SnRh₄Ca₄Si₂GeN₄ (#6)
functional: DFT (r2SCAN)
density: 5.462 g/cm³
mean distance to the nearest neighbour: 2.059 Å
lattice constant a: 7.819 Å
lattice constant b: 3.905 Å
lattice constant c: 8.718 Å
β of the conventional cell: 90.15 °

La2PtPdAs2 (P-6m2)
functional: DFT (r2SCAN)
density: 8.973 g/cm³
mean distance to the nearest neighbour: 2.769 Å
mean distance from As to its 3 nearest neighbours: 2.533 Å

Bi₃Sc₅O₄S₈ (#44)
functional: r²SCAN+D3(BJ)
density: 5.172 g/cm³
mean distance to the nearest neighbour: 2.345 Å
lattice constant a: 5.287 Å
lattice constant b: 5.334 Å
lattice constant c: 26.69 Å
mean distance from Bi to its 4 nearest neighbours: 2.436 Å

Ga₃In₅S₈ (#8)
functional: rev-vdW-DF2
density: 4.387 g/cm³
mean distance to the nearest neighbour: 2.427 Å
lattice constant a: 32.49 Å
lattice constant b: 3.770 Å
lattice constant c: 6.561 Å
β of the conventional cell: 101.6 °

Sr6NiPt (P312)
functional: DFT (r2SCAN)
density: 3.867 g/cm³
mean distance to the nearest neighbour: 2.991 Å
lattice constant a: 7.388 Å
lattice constant c: 7.081 Å
mean distance from Pt to its 6 nearest neighbours: 3.009 Å
mean distance from Ni to its 6 nearest neighbours: 2.989 Å

Sn₄Fe₄Ru₃OsZr₄ (#215)
functional: hybrid DFT (HSE06)
density: 10.28 g/cm³
mean distance to the nearest neighbour: 2.709 Å
lattice constant a: 6.311 Å
mean distance from Ru to its 8 nearest neighbours: 2.748 Å
mean distance from Os to its 8 nearest neighbours: 2.778 Å

Pt₄Pd₄SiGe₃ (#107)
functional: DFT (PBEsol)
density: 13.06 g/cm³
mean distance to the nearest neighbour: 2.393 Å
lattice constant a: 5.395 Å
lattice constant c: 12.68 Å
mean distance from Ge to its 9 nearest neighbours: 2.630 Å
mean distance from Si to its 9 nearest neighbours: 2.590 Å

Mn₄NbTi (#164)
functional: DFT (r2SCAN)
remark: doubtful: the cells may be in different spin or electronic states, so their differences needn't come from the stated change
density: 7.892 g/cm³
mean distance to the nearest neighbour: 2.469 Å
lattice constant a: 4.743 Å
lattice constant c: 7.788 Å

Sn₃AlV₁₂ (#202)
functional: DFT (r2SCAN)
density: 7.001 g/cm³
mean distance to the nearest neighbour: 2.462 Å
lattice constant a: 9.808 Å
mean distance from Sn to its 12 nearest neighbours: 2.782 Å
mean distance from Al to its 12 nearest neighbours: 2.626 Å

Ti4Co3IrAs4 (P-43m)
functional: hybrid DFT (HSE06)
density: 8.031 g/cm³
mean distance to the nearest neighbour: 2.419 Å
lattice constant a: 5.624 Å
mean distance from Ir to its 8 nearest neighbours: 2.505 Å
mean distance from Co to its 8 nearest neighbours: 2.413 Å

Ag₄Ca₄Te₄I₃Cl (#8)
functional: r²SCAN+D3(BJ)
density: 5.029 g/cm³
mean distance to the nearest neighbour: 2.922 Å
lattice constant a: 28.71 Å
lattice constant b: 4.503 Å
lattice constant c: 7.792 Å
β of the conventional cell: 95.43 °

Mg₄Te₃S (#38)
functional: hybrid DFT (HSE06)
density: 3.341 g/cm³
mean distance to the nearest neighbour: 2.627 Å
lattice constant a: 4.469 Å
lattice constant b: 10.89 Å
lattice constant c: 10.46 Å
mean distance from Te to its 4 nearest neighbours: 2.775 Å

GaInSe₂ (#2)
functional: DFT (PBEsol)
density: 5.532 g/cm³
mean distance to the nearest neighbour: 2.572 Å
lattice constant a: 6.200 Å
lattice constant b: 6.265 Å
lattice constant c: 6.812 Å
mean distance from Ga to its 4 nearest neighbours: 2.433 Å

Y₄P₃Sb (#65)
functional: DFT (r2SCAN)
density: 4.815 g/cm³
mean distance to the nearest neighbour: 2.865 Å
lattice constant a: 8.250 Å
lattice constant b: 11.64 Å
lattice constant c: 4.097 Å
mean distance from P to its 6 nearest neighbours: 2.880 Å

Ti2Co3NiSi3Ge (P1)
functional: DFT (r2SCAN)
density: 6.302 g/cm³
mean distance to the nearest neighbour: 2.315 Å
lattice constant a: 5.125 Å
lattice constant b: 5.126 Å
lattice constant c: 5.525 Å
mean distance from Si to its 5 nearest neighbours: 2.229 Å

GaAl₃As₃Sb (#8)
functional: hybrid DFT (HSE06)
density: 4.237 g/cm³
mean distance to the nearest neighbour: 2.480 Å
lattice constant a: 13.46 Å
lattice constant b: 8.175 Å
lattice constant c: 9.767 Å
β of the conventional cell: 133.5 °

Zr2N2AtI (C2/c)
functional: HSE06+D3
density: 6.026 g/cm³
mean distance to the nearest neighbour: 2.426 Å
lattice constant a: 7.494 Å
lattice constant b: 19.67 Å
lattice constant c: 5.548 Å
β of the conventional cell: 132.5 °

Mo₂NbTaC₄ (#8)
functional: DFT (r2SCAN)
density: 9.754 g/cm³
mean distance to the nearest neighbour: 2.191 Å
mean distance from Ta to its 6 nearest neighbours: 2.240 Å
mean distance from Mo to its 6 nearest neighbours: 2.222 Å

Sn₂Te₃S (#42)
functional: r²SCAN+D3(BJ)
density: 5.283 g/cm³
mean distance to the nearest neighbour: 2.613 Å
lattice constant a: 8.255 Å
lattice constant b: 8.261 Å
lattice constant c: 24.05 Å
mean distance from S to its 2 nearest neighbours: 2.455 Å

Zn₄P₂BrCl (#82)
functional: DFT (PBEsol)
density: 4.120 g/cm³
mean distance to the nearest neighbour: 2.355 Å
lattice constant a: 5.568 Å
lattice constant c: 11.41 Å
mean distance from Br to its 4 nearest neighbours: 2.651 Å
mean distance from Cl to its 4 nearest neighbours: 2.594 Å

GaAlAu₂Ge₂Se₈ (#5)
functional: hybrid DFT (HSE06)
density: 5.997 g/cm³
mean distance to the nearest neighbour: 2.418 Å
lattice constant a: 8.118 Å
lattice constant b: 10.65 Å
lattice constant c: 8.121 Å
β of the conventional cell: 89.98 °

ScHfGe₂Sb₂ (#74)
functional: DFT (r2SCAN)
density: 8.078 g/cm³
mean distance to the nearest neighbour: 2.829 Å
lattice constant a: 5.371 Å
lattice constant b: 5.373 Å
lattice constant c: 17.44 Å
mean distance from Hf to its 9 nearest neighbours: 2.947 Å

GaInZn₂Zr₄ (#65)
functional: DFT (PBEsol)
density: 7.519 g/cm³
mean distance to the nearest neighbour: 2.942 Å
mean distance from In to its 12 nearest neighbours: 3.000 Å
mean distance from Ga to its 12 nearest neighbours: 2.973 Å

SrBa₃LiB₃N₆ (#166)
functional: hybrid DFT (HSE06)
density: 4.469 g/cm³
mean distance to the nearest neighbour: 1.845 Å
lattice constant a: 11.08 Å
lattice constant c: 6.532 Å
mean distance from Sr to its 6 nearest neighbours: 2.693 Å
mean distance from Ba to its 6 nearest neighbours: 2.837 Å